Calculated properties

1. cobalt disilicide [#225], decohesion at a (111) layer of iridium atoms substituting for cobalt, C1 fluorite type, Ir density 2.05 nm⁻² (1/4 planar primitive cells), cell kept neutral, split between atomic planes 1.53 Å apart, Si as the outermost layer on each side: r2SCAN meta-GGA unrelaxed separation energy at an opening displacement of 0.25 Å 0.401 J m⁻², unrelaxed separation energy at an opening displacement of 0.41 Å 0.852 J m⁻², unrelaxed separation energy at an opening displacement of 0.45 Å 0.968 J m⁻², unrelaxed separation energy at an opening displacement of 0.65 Å 1.527 J m⁻², unrelaxed separation energy at an opening displacement of 0.9 Å 2.113 J m⁻², unrelaxed separation energy at an opening displacement of 1.4 Å 2.831 J m⁻²
2. zinc-blende CdS [F-43m], interstitial Ni: DD-RSH-CAM (remark: a lower state may be missing; less sure for a partly filled d or f shell; this method missed its lab check) (2+/+) double donor level above the valence band 2.20 eV, (2+/+) double donor level below the conduction band 0.48 eV
3. reaction C2H2* → 2 CH* on Ru/Si-terminated CsCl-type RuSi(110) precovered with 14.4 Si per nm², A = 0.97 nm²: harmonic transition-state theory on rev-vdW-DF2 (remark: this method missed its lab check on clean surfaces' barriers; the barrier may be too high, as the path starts above the reactants' lowest state; the surface itself rearranges) log10 of the reactive sticking coefficient at 300 °C -0.1
4. gas-phase ligand exchange MoCp2Cl2 + Si2H6 → MoHCp2Cl + SiH3SiH2Cl: r2SCAN-D4//ωB97X-D3(BJ) (remark: not checked against measurements) ΔrH(298 K) -39.1 kJ mol⁻¹
5. α-quartz SiO2(10-10) with 7.6 vicinal silanols per nm², reaction O-H* + Si2Cl6 → O-Si(SiCl3)Cl2* + HCl (first ligand exchange; SiCl3 = trichlorosilyl), simulation cell of area 1.31 nm²: HSE06-D3(BJ)//r2SCAN+rVV10 with a ωB97M-V cluster correction (remark: not checked against measurements) reactant adsorption energy (negative if bound) -0.65 eV, net energy change from isolated reactants to isolated products -0.41 eV, energy of reaction with all products still adsorbed, relative to the isolated reactants -0.47 eV, gaseous product desorption energy 0.05 eV
6. fluorinated α-Al2O3(0001), with 15.3 bridging F per nm², then modified (O replaced by 2 F: 0.7 per nm²), recoil ejection of AlF from the surface, kick along the outward normal to the group AlF as a whole, which has 3 Al-F bonds to the surface and whose Al lies 1.63 Å below the highest atom, 1.37 nm² cell at 0 K: HSE06 on r2SCAN geometries (remark: not checked against measurements) E_removal (neutral AlF to infinite separation, unrelaxed) 13.59 eV
7. amorphous ternary oxide containing gallium and zinc in a mole ratio of 1 to 2, O atom (bonded to 1 Ga and 3 Zn; 3.51 Å from the defect) at an O vacancy holding one H (charge -1; as H on metal; the missing O was bonded to 1 Ga and 2 Zn; nearest metals Zn at 1.3 Å, Zn at 2.0 Å, Ga at 2.7 Å, Ga at 3.2 Å and Ga at 3.4 Å): HSE06 on r2SCAN geometries (remark: such values missed their lab check; a learned potential made the glass; metals trap two of the electrons, and in HSE06 such forms are almost never as stable as charge +1) C_Q(¹⁷O) -2.73 MHz
8. adsorbed Cl on N(CH₃)₂-precovered (3.8 nm⁻²) Ni-terminated δ-Ni₂Si(100) (cell axes ordered b < a < c), A = 1.05 nm²: optB88-vdW//rev-vdW-DF2 (remark: the same calculation in rev-vdW-DF2 missed its lab check on clean surfaces; the layer rearranges into a higher form than its reference, and a lower one may exist) adsorption energy, with more negative values meaning stronger binding -3.17 eV, ΔΔE_ads vs. clean surface (positive = weaker binding) 0.34 eV
9. α-trisilicon tetranitride, point defect Mnᵢ, at the chemical-potential limit giving the lowest formation energy, Δμ(Mn) = -0.26 eV (elemental reference): r2SCAN with HSE06 band edges (remark: a lower state may be missing; not checked against measurements) defect formation energy of the -3 charge state for EF at the valence band edge 20.11 eV
10. Zr₂Al₂O₇ in the amorphous state, one triplet O2 molecule, at the minimum-energy site of one simulation cell, centre 0.97 Å from the closest atom of the guest-free glass, closest contact O···Al = 2.00 Å: r2SCAN on r2SCAN+rVV10 geometries (remark: not checked against measurements; a learned potential made the glass; bonds of the glass change; the search can miss sites where the gas takes an electron or reacts) dissolution energy (referenced to the free gas, negative if favorable) 1.89 eV
11. HfO₂ with an interfacial layer of SiO₂ on Si₀.₅Ge₀.₅(001) strained to match silicon, added F atom (bonded to 1 Si at 1.60 Å; 0.9 Å into the amorphous SiO2 from the Si0.5Ge0.5/SiO2 interface at the channel's lower face) at a Si dangling bond (backed by one Ge, one O and one Si) with added F (charge 0; 0.2 Å into the amorphous SiO2 from the Si0.5Ge0.5/SiO2 interface at the channel's lower face) in a stack: r2SCAN ΔSCF on HSE06 geometries (remark: atoms' shifts narrowly missed their lab check; one small model of the interface; the alloy is an ordered stand-in) F 1s line position on the binding-energy scale (Si₀.₅Ge₀.₅ VBM at zero, calibrated to one measured line) 686.16 eV
12. Si dangling bond back-bonded to three Si atoms near the HfO₂/Si(001) interface, 0.6 Å into the Si from interface 1, the upper (001) face of Si against HfO2, total charge 0, reaction: Si• + NH3 → Si-NH2 + H: r2SCAN + harmonic transition-state theory (remark: one path at one site in one model; the bonds that change differ from those named; the released atom ends up bonded, not free; the products have a lower arrangement; only H's modes are counted; no tunnelling; not checked against measurements) reverse-rate isotope ratio, H over D, at T = 125 °C 2.9, reverse-rate isotope ratio, H over D, at T = 400 °C 1.9
13. gas-phase oxygen transfer Ir(hfac)(CO) + N2O → IrO(hfac)(CO) + N2, hfac: hexafluoroacetylacetonate: ωB97M-V//ωB97X-D3(BJ) (remark: this method missed its lab check on activation energies; strong spin-orbit coupling is left out; a far lower saddle may exist) transition-state enthalpy relative to the separated reactants at 298 K for the triplet pathway 72.0 kJ mol⁻¹
14. perovskite SrHfO₃ with 1 Sr replaced by Zn in a supercell of 8 formula units, stress-relaxed, space-group Pm, pseudocubic cell edges a ≤ b ≤ c: DFT (PBEsol) (remark: not checked against measurements) length of lattice vector a 4.051 angstrom, length of lattice vector b 4.058 angstrom, c 4.061 angstrom, V/f.u. 66.75 Å3, average cation–anion–cation bond angle between linked octahedra 153.8 °, max. cell-angle deviation from 90° 1.0 °
15. Si(111)–CH₃ (one Si–CH₃ bond on each surface Si), surface C atom (bonded to 3 H, and to F of the adsorbate; 2.5 Å above the adsorbate-free surface's top heavy atom) beside reacted ClF3 (split into ClF (with no bond to the surface), CH3F (with CH3 from the slab, with no bond to the surface) and F (on Si)), adsorbate coverage of 0.87 per nm²: HSE06 ΔSCF on r2SCAN+rVV10 geometries (remark: other products may be lower) binding energy Eb of the carbon 1s level with respect to the vacuum level of the surface without adsorbates (calibrated to one measured line) 291.96 eV
16. bilayer of GaSe-type GaInS2 (S-In-Ga-S from the bottom) on GaSe-type GaInS2 (S-Ga-In-S from the bottom) with its upper layer shifted 5/12 of the cell's long diagonal from AbbA AbbA stacking, sites lettered from the bottom, anions in capitals, AbbA BccB is at 1/3: r2SCAN+rVV10 (remark: not checked against measurements) relative energy with respect to AbbA BccB stacking 8.11 meV per unit cell, interlayer distance between facing atomic planes 3.147 angstrom, electrostatic potential difference (vacuum above minus vacuum below) 2.6 mV
17. SiO2 on GaN(1-100), Si atom (bonded to 4 O at 1.59 to 1.85 Å; 2.7 Å from the defect's centre; 5.6 Å into the amorphous SiO2 from the interface) at an O vacancy (charge +2; 5.5 Å into the amorphous SiO2 from the interface) in a stack: HSE06 ΔSCF (remark: atoms' shifts narrowly missed their lab check; one small model of the interface; the frozen core made Si's shifts 12% too large in test molecules) Si 2p CLS vs. mean BE inside defect-free a-SiO₂ 2.66 eV
18. HCl-assisted aqueous H₂O₂ oxidation of Si-H in the Si(SiH₃)₂(OH)-H model cluster of silicon, 3 extra explicit H2O, preassociated etchant at 1 mol/L, multistep oxidation: ωB97M-V/C-PCM//B3LYP-D4 (remark: this method missed its lab check) product-complex free energy at 25 °C, referenced to the free reactants -429.6 kJ mol⁻¹
19. w-Al₀.₆₇Sc₀.₃₃N(0001) capacitor (Pt(111) electrodes, shorted, V = 0), 8 cation planes thick, ordered alloy with zigzag chains of the rarer cation, fcc Pt strained to fit the film, abrupt single-domain model, with Ru in place of the metal of the electrode's first plane at its top interface, polarized toward the top interface, at the interface that the polarization points away from: r2SCAN+rVV10 (remark: not checked against measurements) interlayer spacing between the last cation layer of the film and the first electrode layer 2.57 angstrom, corrugation of the electrode plane nearest the film 0.39 angstrom, Bader charge summed over the near half of the electrode, per interface area 0.22 e/nm², average Bader charge of the film's outermost N atoms -1.82 e, maximum height of the film's N atoms above its outermost cation plane 0.50 angstrom
20. gaseous Si(NEt2)2, name: bis(diethylamido)silicon: G0W0@ωB97X-D3(BJ)//ωB97X-D3(BJ) binding energy of the occupied level numbered 13 from the HOMO, degenerate sets counted once 14.5 eV, binding energy of the occupied level numbered 14 from the HOMO, degenerate sets counted once 15.2 eV, binding energy of the occupied level numbered 15 from the HOMO, degenerate sets counted once 16.0 eV, binding energy of the occupied level numbered 16 from the HOMO, degenerate sets counted once 16.4 eV, binding energy of the occupied level numbered 17 from the HOMO, degenerate sets counted once 17.4 eV, binding energy of the occupied level numbered 18 from the HOMO, degenerate sets counted once 18.8 eV
21. fourth intermediate in the aqueous cleavage of the Si-N bond of Si(NHSiH3)F2-NHSiH3 (a cluster model of silicon nitride) by HF with HCl, 3 further explicit waters, etchant at 1 mol/L, its parts already together, associative path; at this point: adduct: ωB97M-V/SMD//B3LYP-D4 Si-N WBO (bond to leaving group) 0.47, IAO net charge q(Si) of the central atom 1.92 e, IAO partial charge of the leaving nitrogen atom -0.92 e, new-bond Si–O Wiberg index 0.45
22. amorphous Ga-Zn oxide (Ga:Zn = 2:1), O atom (of those within 4 Å) whose 1s level changes most at an O vacancy (charge +2): r2SCAN with a full core hole (remark: such values missed their lab check; a learned potential made the glass; some sites include a lasting rearrangement of the glass) O K-edge XAS onset energy averaged over the 9 sites coordinated by 3 Ga (at a cross section of 0.25 Mb, broadened by 1 eV, aligned to the experimental ZnO peak) 532.73 eV, photon energy at which the O K-edge cross-section first reaches 0.25 Mb, averaged over the 3 sites bonded to 3 Ga and 1 Zn (1 eV broadening, calibrated to the measured ZnO peak) 532.72 eV, photon energy at which the O K-edge cross-section first reaches 0.25 Mb, averaged over the 3 sites bonded to 1 Ga and 3 Zn (1 eV broadening, calibrated to the measured ZnO peak) 532.28 eV, centroid of the O K-edge X-ray absorption spectrum between 528 and 548 eV, broadened by 1 eV, aligned to the experimental peak of ZnO and averaged over 34 sites 538.69 eV, O K-edge absorption centroid (528–548 eV, 1 eV broadening, calibrated to the measured ZnO peak, minimum over 34 sites) 538.36 eV, centre of gravity of the oxygen K-edge X-ray absorption from 528 to 548 eV, with 1 eV broadening and the energy scale set by the measured ZnO peak, largest of 34 site values 539.14 eV
23. Mo(CO)₆ (g) + 3 H₂O (g) = Mo (s) + 3 CO₂ (g) + 3 CO (g) + 3 H₂ (g): optB88-vdW//rev-vdW-DF2 (remark: this method missed its lab check, putting depositions too far uphill) reaction energy (electronic) 2.78 eV, reaction free energy at 200 °C with each gas at 1 bar -0.74 eV, reaction free energy at 300 °C with each gas at 1 bar -1.33 eV, reaction free energy at 400 °C with each gas at 1 bar -1.93 eV
24. Y–O bond cleavage in Y(OH)F(H₂O)-OY(OH)₂(H₂O) (a cluster model of Y₂O₃) by OH⁻ in aqueous solution, 3 extra explicit H2O, [etchant] = 1 M, hydrolysis pathway: ωB97M-V/SMD//B3LYP-D4 (remark: this method missed its lab check; the change with temperature is unreliable; the metal has fewer neighbors than in many solids, so may react far more easily than its film; the metal may hold too few waters; ωB97M-V's barriers on metals are below measured ones; forms with a further bridge, which can be much lower, were left out) ΔG‡ at 80 °C (maximum rise in G from the reactants or any prior minimum) 34.4 kJ mol⁻¹, log10 of the per-bond transition state theory rate in s⁻¹ at 80 °C in 1 M etchant 7.8